formula & space group & theory & result \\
\hline
thortveitite-type cobalt pyroarsenate & - & r2SCAN+U & electron mass (at 35° from c) 0.35 m_e; electron mass (along b) 0.40 m_e; electron mass (at 35° from the normal to the bc plane) 0.43 m_e \\
8H-TaCrBa$_2$O$_6$ & - & r2SCAN+U & electron mass (in the ab plane) 0.93 m_e \\
HfGeBr$_6$ & C2/m, #12 & r2SCAN+rVV10 & electron mass (along [10−1]) 0.36 m_e; electron mass (along [101]) 1.1 m_e; electron mass (along b) 17 m_e \\
C$_{10}$H$_{11}$F$_4$N$_3$O$_6$ & C2, #5 & r2SCAN+rVV10 & electron mass (along b) 9.4 m_e \\
calcium aluminum phosphide (Ca$_5$Al$_2$P$_6$) & Pbam, #55 & r2SCAN & electron mass (along c) 0.29 m_e; electron mass (along b) 0.46 m_e; electron mass (along a) 1.4 m_e \\
Ce$_2$SrSe$_2$F$_4$ & I4/mmm, #139 & r2SCAN & electron mass (in the ab plane) 4.0 m_e; electron mass (along c) 38 m_e \\
cesium silver palladium chloride (Cs$_2$AgPdCl$_5$) & P4/mmm, #123 & r2SCAN+rVV10 & electron mass (in the ab plane) 0.49 m_e; electron mass (along c) 0.53 m_e \\
K4HgAs2 & R-3m & r2SCAN+rVV10 & electron mass (in the ab plane) 0.33 m_e; electron mass (along c) 0.22 m_e \\
thallium zinc tin selenide (Tl$_2$ZnSnSe$_4$) & I-42m, #121 & r2SCAN+rVV10 & electron mass (in the ab plane) 0.44 m_e; electron mass (along c) 0.40 m_e \\
ScNpO3 & Pnma & r2SCAN & electron mass (along b) 4.9 m_e; electron mass (along a) 5.4 m_e; electron mass (along c) 9.3 m_e \\
Cs4CdBi2 & R-3m & r2SCAN+rVV10 & electron mass (in the ab plane) 0.27 m_e; electron mass (along c) 0.25 m_e \\
europium ruthenium oxide (EuRuO$_4$) & Pbcn, #60 & r2SCAN & electron mass (along a) 4.1 m_e; electron mass (along c) 8.4 m_e \\
NaAgOsBr6 & P-31c & r2SCAN+rVV10 & electron mass (in the ab plane) 5.3 m_e; electron mass (along c) 48 m_e \\
Re2P5 & P-1 & r2SCAN & electron mass (at 6° from a) 1.4 m_e; electron mass (at 23° from [11−1]) 2.0 m_e; electron mass (at 15° from [011]) 11 m_e \\
silver chromium titanium sulfide (AgCrTiS$_4$) & I2$_1$2$_1$2$_1$, #24 & r2SCAN & electron mass (along a) 0.36 m_e; electron mass (along b) 0.46 m_e; electron mass (along c) 1.9 m_e \\
zinc gallium bromide (ZnGa$_2$Br$_8$) & C2/m, #12 & r2SCAN+rVV10 & electron mass (at 4° from the normal to the bc plane) 0.44 m_e; electron mass (along b) 0.63 m_e; electron mass (at 4° from c) 1.2 m_e \\